Computed values

Formula; System; Method; Remark; Result
gas-phase reaction CH2CHCHCHCCH → CH2CHCCCCH + H2; -; ωB97M-V//PBE0-D3(BJ); not checked against measurements; reaction enthalpy at 298 K 180.1 kJ/mol
oxygen vacancy in TaN(001)/amorphous SiO2/TaN(001) capacitor stack with 4.0 nm⁻² of additional oxygen; 9.9 Å from the electrode's outer plane at interface 2, in the amorphous SiO2, at a site bonded to 2 Si, 8.0×10¹³ per cm²; r2SCAN; "one site in one model; in the electrode's N vacancy, the O ends in a void beside the site; not checked against measurements"; "scavenging energy to move this site's O into the electrode (negative if favourable) (between the electrode's inner atoms) 4.30 eV; scavenging energy to move this site's O into the electrode (negative if favourable) (in a vacancy of N that the electrode already has) 4.20 eV"
wurtzite-type AlN with gadolinium substituted on 8.33% of the cation sites; (0001) film at +1% biaxial strain, one quasi-random Al44Gd4N48 cell; r2SCAN; the same calculation in r2SCAN+rVV10 missed its lab check; electromechanical coupling kt² 9.6 %
threefold-coordinated Si atom with one dangling bond and three Si neighbours, near the interface between SiO2 and Si(001); 0.7 Å into the Si from interface 2, total charge +1, reaction: Si-H + H in a bond of the channel → bare Si + H2; r2SCAN; "one path at one site in one model; the same calculation in HSE06 missed its lab check"; "energy of the transition state relative to the neutral dangling bond alone, H2 in the gas and a hole at the valence edge of Si 0.68 eV; energy of the final state relative to the neutral dangling bond alone, H2 in the gas and a hole at the valence edge of Si 0.31 eV"